{"compound": "In3Ir", "space_group": "P42/mnm", "system": "Hg_In (2-fold site), 1 in 24", "method": "SG4", "remark": "doubtful: it includes the strain energy of another functional's geometry", "substitution energy E_sub [eV]": -0.02}
{"compound": "Cd2P3I", "space_group": "C2/c", "system": "Br_I, 1 in 6", "method": "HSE", "remark": "doubtful: it includes the strain energy of another functional's geometry", "substitution energy E_sub [eV]": -0.46}
{"compound": "SnGe", "space_group": "R3m", "system": "Ga substituting for Sn (site 1 of 4), 1 in 16", "method": "GGA-PBEsol", "substitution energy E_sub [eV]": -0.01}
{"compound": "Sr2BaS3", "space_group": "Immm", "system": "Lu_Sr, 1 in 10", "method": "r²SCAN", "substitution energy E_sub [eV]": 1.18}
{"compound": "AlGaP2", "space_group": "C2", "system": "Hg_Al (site 2 of 3), 1 in 9", "method": "DFT-LDA", "remark": "doubtful: it includes the strain energy of another functional's geometry", "substitution energy E_sub [eV]": 2.30}
{"compound": "Bi2Ca2Se5", "space_group": "P-3m1", "system": "Mg_Bi, 1 in 8", "method": "HSE06+D3(BJ)", "remark": "doubtful: it includes the strain energy of another functional's geometry", "substitution energy E_sub [eV]": -0.84}
{"compound": "InHf2N", "space_group": "R-3m", "system": "B_N, 1 in 7", "method": "HSE", "remark": "doubtful", "substitution energy E_sub [eV]": 1.15}
{"compound": "Y3GeTe2", "space_group": "C2/m", "system": "Cl_Te (site 1 of 3), 1 in 12", "method": "r²SCAN", "substitution energy E_sub [eV]": 0.18}
{"compound": "kotulskite (palladium monotelluride)", "system": "Na_Pd, 1 in 16", "method": "GGA-PBEsol", "substitution energy E_sub [eV]": 0.09}
{"compound": "CuAu", "space_group": "Pmma", "system": "Cd_Au, 1 in 16", "method": "PET-OMat-S (machine-learned potential)", "substitution energy E_sub [eV]": 0.13}
{"compound": "Zn2SeTe", "space_group": "P3m1", "system": "Cl substituting for Te (site 3 of 4), 1 in 12", "method": "GGA-PBEsol", "remark": "doubtful", "substitution energy E_sub [eV]": 0.46}
{"compound": "Ti5Te4", "space_group": "I4/m", "system": "Pt_Ti (12-fold site), 1 in 15", "method": "HSE", "substitution energy E_sub [eV]": -0.13}
{"compound": "CuCaO2", "space_group": "P4/mmm", "system": "W_Ca, 1 in 8", "method": "r²SCAN", "substitution energy E_sub [eV]": 4.51}
{"compound": "BiMgBaF", "space_group": "P4/nmm", "system": "Ag_Mg, 1 in 8", "method": "DFT-LDA", "remark": "doubtful: it includes the strain energy of another functional's geometry", "substitution energy E_sub [eV]": 1.02}
{"compound": "Ta2BaNaO6", "space_group": "C2/m", "system": "S_O (site 2 of 2), 1 in 18", "method": "MACE-MPA-0 (machine-learned potential)", "substitution energy E_sub [eV]": 3.99}
{"compound": "CuCoF6", "space_group": "C2/m", "system": "Cd_Cu, 1 in 4", "method": "rVV10", "remark": "doubtful", "substitution energy E_sub [eV]": -1.83}
{"compound": "Zn2Si2As3Sb", "space_group": "C2", "system": "Bi_Sb, 1 in 4", "method": "PET-MAD-S 1.6+D3(BJ) (machine-learned potential)", "substitution energy E_sub [eV]": 0.55}
{"compound": "Sn4Ti6Zr", "space_group": "C2/m", "system": "Al_Sn (12-fold site), 1 in 12", "method": "HSE", "substitution energy E_sub [eV]": 0.63}
{"compound": "AlInAs2", "space_group": "Amm2", "system": "S_As (next to 1 As), 1 in 18", "method": "r²SCAN", "remark": "doubtful: it includes the strain energy of another functional's geometry", "substitution energy E_sub [eV]": -0.11}
{"compound": "titanium aluminum carbide 312 (Ti3AlC2)", "space_group": "P63/mmc", "system": "Ni_Al, 1 in 8", "method": "r²SCAN", "substitution energy E_sub [eV]": 1.60}
{"compound": "BiSn5Se6", "space_group": "C2/m", "system": "Pb_Sn (site 3 of 3), 1 in 20", "method": "r²SCAN", "remark": "doubtful: the cells may differ in a second way, such as a distortion that only some of them made, so their differences needn't come from the stated change", "substitution energy E_sub [eV]": -0.53}
{"compound": "Sc3SiTe2", "space_group": "C2/m", "system": "Zn substituting for Si, 1 in 6", "method": "PET-OMAD-S (machine-learned potential)", "substitution energy E_sub [eV]": 1.83}
{"compound": "Pt2SnHfSe8", "space_group": "P2/m", "system": "Rh_Pt (site 2 of 2), 1 in 4", "method": "vdW-DF2", "remark": "doubtful: it includes the strain energy of another functional's geometry", "substitution energy E_sub [eV]": -0.07}
{"compound": "AgYCaS3", "space_group": "C2/m", "system": "Bi_S (next to 4 Ag and 2 Y), 1 in 18", "method": "r²SCAN", "substitution energy E_sub [eV]": 2.94}